Calculations on monoclinic Ba2 Mn1 O7 Si2 [C2/c, no. 15] with r2SCAN+U yield an electron density of states mass of 0.46 m_e, an effective density of conduction states at 300 K of 7.7e+18 per cm³, a distance to the next conduction band of its spin of 0.92 eV, a hole mass of 50 m_e, a hole density of states mass of 20 m_e and an effective density of valence states at 300 K of 2.2e+21 per cm³.
Calculations on triclinic C13H13F3N2O4S [P-1, no. 2] with r2SCAN+rVV10 yield an electron density of states mass of 6.9 m_e, an effective density of conduction states at 300 K of 4.5e+20 per cm³, a distance to the next conduction band of 0.07 eV, a hole mass of 11 m_e, a hole density of states mass of 6.1 m_e and an effective density of valence states at 300 K of 3.8e+20 per cm³.
With r2SCAN+rVV10, we obtain for monoclinic Cl6 Cs1 Pu1 Sn1 [C2, no. 5] an electron density of states mass of 22 m_e, an effective density of conduction states at 300 K of 2.6e+21 per cm³, a distance to the next conduction band of its spin of 0.00 eV, a distance to the conduction bottom of the other spin of 1.61 eV, a hole density of states mass of 23 m_e and an effective density of valence states at 300 K of 2.7e+21 per cm³.
Calculations on tetragonal Al1 Ga1 Hg1 Se4 [I-4, no. 82] with r2SCAN+rVV10 yield an electron density of states mass of 0.18 m_e, an effective density of conduction states at 300 K of 2e+18 per cm³, a distance to the next conduction band of 1.24 eV, a hole mass of 1.1 m_e, a hole density of states mass of 2.6 m_e and an effective density of valence states at 300 K of 1e+20 per cm³.
With DFT-r2SCAN, we obtain for monoclinic Ba2 Np1 O6 Pt1 [C2/m, no. 12] an electron density of states mass of 4.3 m_e, an effective density of conduction states at 300 K of 2.2e+20 per cm³, a distance to the next conduction band of its spin of 0.29 eV, a hole mass of 1.7 m_e, a hole density of states mass of 3.9 m_e and an effective density of valence states at 300 K of 2e+20 per cm³.
With r2SCAN+rVV10, we obtain for cubic Al1 Cl6 Cs2 K1 [Fm-3m, no. 225] an electron density of states mass of 0.46 m_e, an effective density of conduction states at 300 K of 7.8e+18 per cm³, a distance to the next conduction band of 1.01 eV, a hole mass of 3.1 m_e, a hole density of states mass of 10 m_e and an effective density of valence states at 300 K of 8.4e+20 per cm³.
Calculations on orthorhombic Mn2 O5 Pb2 [Pnma, no. 62] with r2SCAN+U yield an electron density of states mass of 1.5 m_e, an effective density of conduction states at 300 K of 4.8e+19 per cm³, a distance to the next conduction band of its spin of 0.18 eV, a hole mass of 3.1 m_e, a hole density of states mass of 6.0 m_e and an effective density of valence states at 300 K of 3.7e+20 per cm³.
Calculations on monoclinic S4 Sb2 Sr1 [Cc, no. 9] with r2SCAN+rVV10 yield an electron density of states mass of 2.2 m_e, an effective density of conduction states at 300 K of 8.4e+19 per cm³, a distance to the next conduction band of 0.30 eV, a hole mass of 1.1 m_e, a hole density of states mass of 2.2 m_e and an effective density of valence states at 300 K of 8e+19 per cm³.
With r2SCAN+rVV10, we obtain for orthorhombic H8 Mo1 N2 S4 [Pnma, no. 62] an electron density of states mass of 1.2 m_e, an effective density of conduction states at 300 K of 3.3e+19 per cm³, a distance to the next conduction band of 0.15 eV, a hole mass of 2.0 m_e, a hole density of states mass of 3.2 m_e and an effective density of valence states at 300 K of 1.4e+20 per cm³.
Calculations on monoclinic C1 Cl5 Pr3 [C2/c, no. 15] with r2SCAN+rVV10 yield an electron density of states mass of 5.6 m_e, an effective density of conduction states at 300 K of 3.4e+20 per cm³, a distance to the next conduction band of 0.00 eV, a hole mass of 10 m_e, a hole density of states mass of 8.2 m_e and an effective density of valence states at 300 K of 5.9e+20 per cm³.
Calculations on monoclinic Ca1 F4 Mg1 [C2/c, no. 15] with DFT-r2SCAN yield an electron density of states mass of 0.57 m_e, an effective density of conduction states at 300 K of 1.1e+19 per cm³, a distance to the next conduction band of 1.51 eV, a hole mass of 8.9 m_e, a hole density of states mass of 9.6 m_e and an effective density of valence states at 300 K of 7.5e+20 per cm³.
Calculations on rhombohedral perovskite KNbO3 with DFT-r2SCAN yield an electron density of states mass of 2.4 m_e, an effective density of conduction states at 300 K of 9.3e+19 per cm³, a distance to the next conduction band of 0.00 eV, a hole mass of 2.0 m_e, a hole density of states mass of 5.5 m_e and an effective density of valence states at 300 K of 3.3e+20 per cm³.